Co5AgCu2 (Pm), +1.6% biaxial strain in the (100) plane by EAM (force field) → E(ε) − E(0) 3.853 meV/atom, average in-plane stress (tensile positive) 3.124 GPa
SnTiS₄, sheet, +2.4% in-plane biaxial strain by DFT (PBE) → conduction band minimum below the vacuum level 6.34 eV
Ge₃Si₃N₈ (R3, No. 146) by HSE06@PBE → computed electronic band gap 4.61 eV
Ti₃P₂S₃ (P6̄2m, No. 189), -1.5% isotropic strain within the (0001) plane by DFT (PBE) → cell length a 6.691 Å, lattice constant c 3.423 Å, density ρ 3.775 g cm⁻³, mean nearest-neighbour (NN) spacing 2.419 Å, minimum first-shell distance around P 2.668 Å, longest P bond length in the first coordination shell 2.668 Å
CPb₃ (P4̄m2, No. 115), +2% isotropic strain within the (001) plane by DFT (PBEsol) → computed electronic band gap 0.00 eV
Mn3Fe4Co (C2/m), +1% uniaxial strain along [100] by DFT (PBEsol) → cell length a 7.949 Å, unit-cell parameter b 5.507 Å, lattice constant c 5.613 Å, density ρ 8.522 g cm⁻³, mean nearest-neighbour (NN) spacing 2.418 Å, minimum first-shell distance around Fe 2.418 Å
Pb₂SnS₃ (Immm, No. 71), under biaxial strain of +4.5% in the (001) plane, other dimensions fixed by PET-MAD-S 1.6 (machine-learned potential) → lowest zone-centre optic mode frequency (negative when imaginary) -141.4 1/cm
LaO (Fm3̄m, No. 225), cell parameters taken from CeO by DFT (PBE) → DOS within ~0.2 eV of EF 0.460 states/eV per atom, Fermi-surface average of vF 7.491 10⁵ m/s
InScAl2N4 (Pmm2), on the lattice of InGaAl2N4 by SCAN → computed minimum direct energy gap 1.776 eV
VSbO₅ (Amm2, No. 38), applied [001]–[010] shear of +4.5% by DFT-LDA → E(ε) − E(0) 0.085 meV/atom, stress in shear 0.366 GPa
NiSi (Pnma), on the lattice of TiSi by RPBE → DOS within ~0.4 eV of EF 0.610 states/eV per atom
Sr2PbTiO6 (P4/mmm) by SCAN → hole effective mass (harmonic mean over directions) 0.522 mₑ
ZrS₂ (Pa3̄, No. 205) by DFT-LDA → V/N 20.1 Å³ per atom
Sn₃SrBa₂O₉ (Cmmm, No. 65) by PW91 → computed minimum direct energy gap 1.261 eV
NbTaSiGe (Pmm2, No. 25) by PET-OMAD-S (machine-learned potential) → V/N 16.1 Å³ per atom
Zr₃Hf₃C₄ (P3m1, No. 156) by DFT (PBEsol) → DOS within ~0.2 eV of EF 0.237 states/eV per atom
SnPdCuAg (Pm, No. 6), under biaxial strain of +2.4% in the (100) plane, other dimensions fixed by r2SCAN meta-GGA → mean nearest-neighbour (NN) spacing 2.787 Å, minimum first-shell distance around Cu 2.769 Å, longest Cu bond length in the first coordination shell 3.110 Å
CdSiMoO6 (P312), +3.6% uniaxial strain along [1-100], other dimensions held by DFT (PBEsol) → mean nearest-neighbour (NN) spacing 1.873 Å, minimum first-shell distance around Cd 2.313 Å, longest Cd bond length in the first coordination shell 2.401 Å
CdGeBr₆ (R3, No. 146), cell parameters taken from CdSnBr₆ by PBE+D3(BJ) → lowest zone-centre optic mode frequency (negative when imaginary) 40.31 1/cm, one-third of the trace of the high-frequency dielectric tensor 4.367, n_avg (long-wavelength limit, mean over directions) 2.090
Sc2GaY3N6 (Cm) by DFT-LDA → computed electronic band gap 0.62 eV
AgCo (Pm3̄m, No. 221) by DFT (PBE) → DOS within ~0.2 eV of EF 1.285 states/eV per atom, Fermi-surface average of vF 2.981 10⁵ m/s, DOS spin polarization near EF -74.46 %, largest on-site spin moment 1.745 μB, relative total energy (Cmmm phase taken as zero) 66.61 meV/atom
InAl3O6 (R3), +0.75% biaxial strain in the (10-10) plane by PBE0@PBE → computed minimum direct energy gap 5.905 eV
ZnCd₂N₂ (I4/mmm, No. 139) by PET-MAD-S 1.6 (machine-learned potential) → formation energy 0.29 eV/atom
VS₂, sheet, +2% in-plane biaxial strain by SevenNet-l3i5+D3(BJ) (machine-learned potential) (remark: without LO-TO splitting) → highest phonon wavenumber at q = 0 (without LO–TO splitting) 461 1/cm